Cd2ZnS2Te (space group Cm) by DFT (PBEsol) => me* 0.09 m_0
SnGeO3 (space group P21/c) by r2SCAN meta-GGA => me* 0.58 m_0
SrSn5Te6 (space group C2/m) by r2SCAN meta-GGA => me* 0.14 m_0
YLuGe2O7 (space group C2) by rSCAN => me* 0.43 m_0
Hg3InGa2Te3I3 (space group P31m) by optB86b-vdW => me* 0.11 m_0
CdSbO2Cl (space group P2_1/m) by r2SCAN meta-GGA => me* 0.72 m_0
Hf2SSe3 (space group Pmn2_1), sheet, thickness of 3 layers by rVV10 => me* 0.35 m_0
Cd4HgTe5 (space group I-4m2) by r²SCAN+D3(BJ)-ATM => me* 0.07 m_0
RhTeBr (space group P2_1/m), sheet, thickness of 4 layers by r²SCAN+D3(BJ) => me* 0.27 m_0
Ba2MgBi2 (space group Ibam) by DFT-LDA => me* 0.07 m_0
CsVCl6 (space group C2/m) by DFT (PBEsol) (remark: doubtful) => me* 2.01 m_0
Cs6BiSbTe6 (space group R3m) by r²SCAN+rVV10 => me* 0.54 m_0
AuTlBr4 (space group C2/m) by r²SCAN+rVV10 => me* 0.64 m_0
Ag4Hg2SeSI4 (space group Cm) by HSE06 hybrid DFT => me* 0.26 m_0
Cs2PbSn2Te4 (space group C2/m) by r2SCAN meta-GGA => me* 0.34 m_0
CuNbO3 (space group R-3) by HSE06 hybrid DFT (remark: doubtful) => me* 2.16 m_0
CsRbSr2Cl6 (space group Cmmm) by mBEEF => me* 0.48 m_0
Al5P4Sb (space group I-4) by r2SCAN meta-GGA (remark: doubtful) => me* 0.32 m_0
zircon-type scandium orthovanadate by LDA+U => me* 1.09 m_0
BaSr3Sb2O (space group I4mm) by DFT (PBEsol) => me* 0.17 m_0
CaMg2CdTe2Se2 (space group I4/mmm) by DFT (PBEsol) => me* 0.23 m_0
CsMgP (space group P4/nmm) by DFT-LDA (remark: doubtful: the result may owe much to the strain of another method's geometry) => me* 0.17 m_0
Li2RaSiS4 (space group I-42m) by DFT (PBEsol) => me* 0.44 m_0
chalcopyrite CdSiAs2 (space group I-42d) by HISS => me* 0.09 m_0